Computed values

Calculations on MgHgSi2As4 in I-4 with M05-2X yield a theoretical smallest direct gap of 3.620 eV.
With HSE06, we obtain for low-pressure magnesium boron nitride (under uniaxial strain of -1.5% in the [1-100] direction) a theoretical smallest direct gap of 2.499 eV.
With LDA, we obtain for Sr2OTe in P4/nmm a theoretical smallest direct gap of 1.914 eV.
Calculations on KZn4P2As in P4/mmm (on the lattice of RbZn4P2As) with LDA (remark: doubtful: the gap is so narrow that the bands may be crossed or inverted) yield a theoretical smallest direct gap of 0.077 eV.
Calculations on HfRuIrAl in F-43m (on the lattice of TiRuIrAl) with HSE06 yield a theoretical smallest direct gap of 0.841 eV.
In the lab, Al2O3 (α (sapphire), R-3c) at ambient pressure shows a band gap of 8.8 eV. Calculations on θ-alumina in C2/m (under an applied pressure of 1.5 GPa) with HSE06 yield a theoretical smallest direct gap of 6.963 eV.
Calculations on CsKH2I4 in I422 (under an applied pressure of 2 GPa) with DD-RSH-CAM yield a theoretical smallest direct gap of 5.851 eV.
With HSE06, we obtain for Mg6SiO8 in Fm-3m a theoretical smallest direct gap of 6.854 eV.
With LDA+SOC, we obtain for lithium yttrium selenide (LiYSe2) in P4/mmm (remark: doubtful: the gap is so narrow that the bands may be crossed or inverted) a theoretical smallest direct gap of 0.026 eV.
Calculations on cadmium tantalum niobium nitride (Cd4TaNbN6) in C2 with HISS yield a theoretical smallest direct gap of 2.643 eV, a shear modulus (Hill average) of 39.51 GPa, a Young's modulus (Hill average) of 107.6 GPa, a Poisson's ratio (Hill average) of 0.362, a longitudinal speed of sound in a polycrystal of 4.873 km/s and a transverse speed of sound in a polycrystal of 2.266 km/s.
Calculations on RbAlPH in P63mc (-1.5% isotropic strain within the (0001) plane) with r²SCAN yield a theoretical smallest direct gap of 2.988 eV.
Calculations on Hg3S2Se in Cmc21 with HSE06 yield a theoretical smallest direct gap of 0.270 eV.
Calculations on ordered AlP0.6As0.4 in Imm2 (under an applied pressure of 4 GPa) with HSE06 yield a theoretical smallest direct gap of 2.086 eV.
Calculations on Ba4Tl3InSb4 in Cm with r²SCAN yield a theoretical smallest direct gap of 1.150 eV.
With rSCAN, we obtain for Pb2CdSnS4 in R-3m (on the lattice of Pb2CdSnSe4) a theoretical smallest direct gap of 0.838 eV.
With HSE06, we obtain for LaRhPoO6 in P312 a theoretical smallest direct gap of 2.429 eV.
With HSE06, we obtain for MgZn2S3 in I-4m2 a theoretical smallest direct gap of 3.677 eV.
Calculations on barium vanadium oxide (Ba5V4O15) in P-3m1 (constrained to the Ba5Nb4O15 lattice) with HSE06 yield a theoretical smallest direct gap of 2.602 eV.
Calculations on Ag2CuPS4 in I-4 with HSE06 yield a theoretical smallest direct gap of 2.523 eV and a hole mass (harmonic mean over directions) of 0.837 m_e.
Calculations on HgP2 in Pna21 (-0.75% uniaxial strain along [001]) with HSE06 yield a theoretical smallest direct gap of 2.077 eV.
With HSE06, we obtain for RaBi2O6 in P-31m a theoretical smallest direct gap of 2.692 eV.
Calculations on MgZn4Se2Te3 in I-4m2 (+2.4% [001] uniaxial strain, lateral dimensions fixed) with PBEsol+U yield a theoretical smallest direct gap of 0.982 eV.
Calculations on Cd6STe5 in C222 with HSE06 yield a theoretical smallest direct gap of 1.481 eV.
Calculations on rubidium scandium oxide (RbScO2) in I-42d (under an applied pressure of 3 GPa) with DD-RSH-CAM yield a theoretical smallest direct gap of 7.144 eV.